When a defect pair of a Ta-on-Hf substitution and a Ca-on-Hf substitution in baddeleyite-type HfO2 (charge 0, spin 1/2, about C1 symmetry, nucleus: Ca with 7 O at 2.25 to 2.37 Å, part of the defect, 2.35 Å from the atom with the most spin) is calculated with HSE06 (remark: this charge is never the stable one; the isotropic part lacks core polarization), the isotropic ⁴³Ca hyperfine coupling a is -9.83 MHz and the anisotropic ⁴³Ca hyperfine constant b (A∥ = a + 2b) is -2.48 MHz.
When an O atom (bonded to 1 In and 2 Ga; to 1 In, 2 Ga and 1 Zn without the defect; 2.08 Å from the defect) at an O vacancy (charge 0; the missing O was bonded to 2 In, 1 Ga and 1 Zn; nearest metals Ga at 2.2 Å, Zn at 2.2 Å, In at 2.3 Å, In at 2.6 Å and In at 3.0 Å) in non-crystalline In–Ga–Zn oxide with [In]:[Ga]:[Zn] = 2:1:1 is calculated with r²SCAN (remark: not checked against measurements; a learned potential made the glass; includes a lasting rearrangement of the glass; with the core hole its sign may differ), the initial-state ΔBE(O 1s) vs. the O mean in the defect-free film is 0.58 eV and the initial-state contribution to the O 1s binding energy shift, referenced to the same atom with no defect present is 0.79 eV.
We ran r²SCAN on an O atom (neighbours Zn at 1.96 Å (which has 3 O), Zn at 1.98 Å (4 O), Zn at 2.17 Å (4 O), In at 2.18 Å (6 O); 2.78 Å from the defect) at interstitial H (charge -1; as H on metal; nearest metals Zn at 1.7 Å, In at 1.9 Å, Zn at 2.9 Å, Zn at 3.3 Å and Zn at 3.4 Å) in amorphous oxide of In and Zn in the atomic ratio 1:1 (remark: not checked against measurements; a learned potential made the glass; usually not the lowest form at this charge; includes a lasting rearrangement of the glass; without the cell's charged background, about 0.2 eV higher per unit of positive charge; with the core hole its sign may differ) and found that its initial-state ΔBE(O 1s) vs. the O mean in the defect-free film is 0.38 eV and its initial-state contribution to the O 1s binding energy shift, referenced to the same atom with no defect present is 0.59 eV.
When C2H5 on MeCp-covered Rh(111) (MeCp coverage 1.9 nm⁻²) (surface cell area 1.57 nm²) is calculated with rev-vdW-DF2 (remark: this method missed its lab check on clean surfaces), the ΔEf [CH4(g)/H2(g) reference] is 1.01 eV.
When CH2CN* dissociating to CHCN* + H* on Al/Cu-terminated η2-CuAl(001) (b < c < a) is calculated with harmonic transition-state theory on RPBE//rev-vdW-DF2, the log10 k_fwd (s⁻¹) at 200 °C is 0.5, the log10 k_fwd (s⁻¹) at 300 °C is 2.7, the log10 k_fwd (s⁻¹) at 400 °C is 4.2 and the log10 of the reverse rate constant in s⁻¹ at 300 °C, per site at unit coverages is 5.5.
When an O atom (bonded to O, and to Ge of the surface; one of 2 alike) of intact adsorbed O3 on bare Ge(100) slab with p(2×2) dimer buckling (coverage = 0.78/nm2) is calculated with HSE06 ΔSCF on r2SCAN+rVV10 geometries (remark: at best metastable, as a reacted form is lower; less sure, as electrons probably drifted into a level that the hole pulls down), the O 1s binding energy (referenced to the vacuum level of the adsorbate-free surface, calibrated to one measured line) is 536.07 eV.
We ran ωB97M-V/SMD//B3LYP-D4 on Ti–O bond rupture upon HF2⁻ attack on the Ti-silicate model compound Ti(OH)3-OSi(OH)3 in aqueous media (3 added explicit waters, c(etchant) = 1 mol/L, via initial addition of the new group to the metal) (remark: this method missed its lab check; includes the metal's uptake of water; the metal may hold too few waters; forms with a further bridge, which can be much lower, were left out) and found that its electronic energy of the pre-reaction complex with respect to the separated reactants is -101.2 kJ mol⁻¹, its ΔE‡_elec (separated reactants → TS2, Ti–F bond formation) is -118.3 kJ mol⁻¹ and its electronic energy of the hydrogen-transfer transition state (TS3) referenced to the infinitely separated reactants is -110.4 kJ mol⁻¹.
We ran PBE0-D3(BJ)/SMD//B3LYP-D4 with no outer waters on the aqueous conversion of [Zr(C3H2O4)2(OH)(H2O)2]⁻ (pentagonal bipyramidal, singlet, ligand bound by 4 carboxyl O) to [Zr(C3H2O4)2(OH)(H2O)]⁻ (octahedral, singlet, ligand bound by 4 carboxyl O) (balanced by liquid water; ligand, in any protonation state: malonate) (remark: not checked against measurements) and found that its change in standard Gibbs free energy at 25 °C is -8.8 kJ mol⁻¹.
When antipolar o-Hf0.5Zr0.5O2 (Pbca) with 3.12% Ba cation substitution compensated by 1.56% vacancies on the O sublattice (in-plane cell vectors of the polar phase's (111) plane scaled by -2% biaxial strain, own orientation of lowest energy, one special quasi-random Zr16Hf15BaO63 cell) is calculated with LDA (remark: not checked against measurements), the short lattice constant of the pseudocubic cell is 4.945 angstrom, the length of the middle pseudocubic axis is 5.018 angstrom and the longest pseudocubic lattice parameter is 5.174 angstrom.
We ran HSE06 on near-interface nitrogen vacancy in a-Al2O3/a-Si3N4 (a-Si3N4 side, 3.1 Å from interface 2, site with 3 Si nearest neighbors) (remark: one site in one model; a metastable level; this method missed its lab check; includes rebonding) and found that its vertical transition level relative to the a-Si3N4 valence band maximum, q = -1 → 0 is 0.40 eV, its structural relaxation energy after vertical charging, q = -1 to q = 0 is 1.86 eV and its 1D configuration coordinate offset ΔQ, charge states 0/-1 is 8.7 amu^½ Å.
We ran r2SCAN ΔSCF on an O atom (neighbours In at 2.10 Å (which has 5 O), In at 2.17 Å (6 O), In at 2.24 Å (6 O), In at 2.26 Å (6 O)) in amorphous oxide of In and Zn in the atomic ratio 5:1 (quenched structure 4, no defects) (remark: not checked against measurements; a learned potential made the glass) and found that its ΔBE(O 1s) relative to the O mean in the defect-free film is 0.02 eV.
We ran r2SCAN molecular dynamics on the recoil ejection of Si(SiH)F2 from the surface of H-terminated Si(111) (one H per surface Si) after addition of 1.7 HF per nm² (24.88 eV center-of-mass recoil of Si(SiH)F2 along the outward normal, with its Si atom 2.98 Å below the highest atom and 3 Si-Si bonds to the substrate, cell area 1.15 nm², T = 0 K, one trajectory) and found that its ΔPE at 63.56 fs is 9.33 eV and its ΔPE at 74.91 fs is 9.94 eV.
We ran optB88-vdW//rev-vdW-DF2 on the elementary step CH3OH* → CH3O* + H* on the Ru(0001) surface precovered by 1.9 chd nm⁻² (1.59 nm² cell, chd: 1,3-cyclohexadiene) (remark: the same calculation in rev-vdW-DF2 missed its lab check on clean surfaces' barriers) and found that its forward activation barrier from the adsorbed reactant is 0.67 eV and its reverse barrier height, Eb,rev, from products at infinite separation on the surface is 1.16 eV.
When a defect pair of a W-on-In substitution and a N-on-O substitution in ZnGaInO4 [No. 10] (Ga and Zn ordered in rows, charge +1, spin 1/2, on the In site with 6 O at a mean 2.19 Å and the O site with 1 Ga and 3 In at a mean 2.15 Å, about Cs symmetry, nucleus: O with 1 W at 2.02 Å, 1 Zn at 2.04 Å and 2 In at 2.22 to 2.23 Å, 2.02 Å from the atom with the most spin, mean of 2 alike) is calculated with r2SCAN on HSE06 geometries (remark: sensitive to the k-mesh), the net spin within the atom's Voronoi cell is 0.039 electrons.
When a Zn atom (bonded to 4 O; 3.86 Å from the defect) at interstitial H (charge -1; as a hydroxyl; nearest metals Zn at 2.2 Å, Zn at 2.3 Å, Zn at 2.4 Å, Zn at 2.5 Å and Zn at 2.8 Å) in amorphous oxide of Ga and Zn in the atomic ratio 1:1 is calculated with r²SCAN (remark: not checked against measurements; a learned potential made the glass; metals trap two of the electrons; includes a lasting rearrangement of the glass; without the cell's charged background, about 0.2 eV higher per unit of positive charge; with the core hole its sign may differ), the initial-state ΔBE(Zn 1s) vs. the Zn mean in the defect-free film is 0.07 eV and the initial-state contribution to the Zn 1s binding energy shift, referenced to the same atom with no defect present is -0.04 eV.
We ran r2SCAN molecular dynamics on the recoil ejection of AlCl from the surface of initially bare Al(100), then modified (added Cl: 6.3 per nm²) (kick along the outward normal to the group fragment of 1 Al and 1 Cl as a whole with ligands that it shared with its neighbours, which has 7 Al-Al and 1 Cl-Al bonds to the surface and whose Al lies 5.03 Å below the highest atom, 1.27 nm² cell at 0 K, one trajectory after a recoil of 4.885 eV) and found that its kinetic energy of the fragment of 1 Al and 1 Cl along the normal (at 14.59 fs) is 4.48 eV, its kinetic energy of the fragment of 1 Al and 1 Cl along the normal (at 26.99 fs) is 3.82 eV, its kinetic energy of the fragment of 1 Al and 1 Cl along the normal (at 43.02 fs) is 2.86 eV, its kinetic energy of the fragment of 1 Al and 1 Cl along the normal (at 63.32 fs) is 1.88 eV, its kinetic energy of the fragment of 1 Al and 1 Cl along the normal (at 86.59 fs) is 1.29 eV and its kinetic energy of the fragment of 1 Al and 1 Cl along the normal (at 109.96 fs) is 1.01 eV.
When a Ti atom (bonded to 4 N, and to N of the surface) of intact adsorbed Ti(NMe2)4 on clean GaN(10-10) surface (coverage = 1.01/nm2) is calculated with HSE06 ΔSCF on r2SCAN+rVV10 geometries (remark: not checked against measurements; partly dissociated, with a bond stretched by over 18%; less sure, as electrons probably drifted into a level that the hole pulls down; less sure for a transition metal in a compound), the core-level Ti 2p3/2 binding-energy shift (relative to Ti bonded to 4 N in gaseous Ti(NMe2)4) is 0.99 eV.
We ran HSE06+D3(BJ)//r2SCAN+rVV10 on a single Cl adatom on uncoated InP(110) (remark: not checked against measurements) and found that its atomic adsorption energy with respect to the isolated atom (negative means binding) is -2.460 eV.
When an In atom (bonded to 6 O; 3.53 Å from the defect) at an O vacancy (charge 0; the missing O was bonded to 4 In; nearest metals In at 2.0 Å, In at 2.2 Å, In at 2.5 Å, In at 2.5 Å and In at 3.4 Å) in amorphous In2O3 is calculated with HSE06 on r2SCAN geometries (remark: such values missed their lab check, which had only other elements; a learned potential made the glass; it may ionize in a larger cell), the ¹¹⁵In nuclear quadrupole coupling constant (C_Q) is -207 MHz.
When the reaction O(surface) + 2 HF(g) → 2 F(surface) + H2O(g) on fluorinated monoclinic ZrO2(001), with 7.5 bridging F per nm², after replacing 1.9 O per nm² by 2 F each (1.07 nm² cell) is calculated with HSE06//r2SCAN+rVV10 (remark: not checked against measurements; a rebuilt layer, which a real surface needn't reach), the mean reaction energy between zero coverage and this coverage is -1.56 eV and the mean reaction energy between 0.9 nm⁻² and this coverage is -1.52 eV.
When tetragonal ZrO2:Sr,Mo (P42/nmc, 6.25% Sr and 6.25% Mo relative to all cations) (fully relaxed Zr28Sr2Mo2O64 supercell, one special quasi-random structure) is calculated with r2SCAN+rVV10 (remark: this method missed its lab check), the energy difference from the polar Pca2_1 phase, E − E(Pca2_1) is -32.5 meV per formula unit.
When a S-on-O substitution in ZrHfO4 [No. 7] (O site, CN = 2 Hf + 1 Zr, ⟨d⟩ = 2.11 Å, M = 1 μB (q = +1) and 0 μB (q = 0)) is calculated with DD-r2SCAN (remark: one charge is never the lowest (negative U); such values missed their lab check), the photoluminescence linewidth at 0 K for recombination of a conduction-band electron with the defect in charge state +1 is 0.51 eV.
When an O atom (bonded to 1 In and 3 Zn; 3.85 Å from the defect) at interstitial H (charge -1; as H on metal; nearest metals Zn at 1.6 Å, Zn at 1.7 Å, Zn at 2.8 Å, Zn at 3.1 Å and Zn at 3.2 Å) in amorphous oxide of In and Zn in the atomic ratio 1:3 is calculated with r²SCAN (remark: not checked against measurements; a learned potential made the glass; usually not the lowest form at this charge; includes a lasting rearrangement of the glass; without the cell's charged background, about 0.2 eV higher per unit of positive charge; with the core hole its sign may differ), the initial-state ΔBE(O 1s) vs. the O mean in the defect-free film is 0.20 eV and the initial-state contribution to the O 1s binding energy shift, referenced to the same atom with no defect present is 0.25 eV.
When an O atom (neighbours Ga at 1.93 Å (which has 4 O), Zn at 1.95 Å (4 O), Zn at 2.00 Å (4 O), Zn at 2.11 Å (5 O); 1.43 Å from the defect) at an O vacancy (charge +2; the missing O was bonded to 1 Ga and 3 Zn; nearest metals Ga at 1.8 Å, Zn at 2.2 Å, Zn at 2.3 Å, Zn at 2.3 Å and Zn at 3.1 Å) in amorphous oxide of Ga and Zn in the atomic ratio 1:2 is calculated with HSE06 ΔSCF on r2SCAN geometries (remark: not checked against measurements; a learned potential made the glass; without the cell's charged background, about 0.2 eV higher per unit of positive charge), the ΔBE(O 1s) relative to the O mean in the defect-free film is 0.63 eV.